compound	space group	case	method	remark	result
triclinic yttrium tungsten oxide Y₂W₃O₁₂	No. 2	gap: HSE06, wavelength: 420, thickness: 500	r2SCAN with independent particles and HSE06's gap, where absorption reaches 1 per μm	by direct transitions alone, 0.13 eV above the indirect gap	photon energy at which the absorption coefficient reaches 1 μm⁻¹ 5.89 eV
hexagonal technetium osmium carbide Tc₂Os₇C	No. 187	-	DFT-r2SCAN	-	shear modulus G 259 GPa; Young's modulus E 642 GPa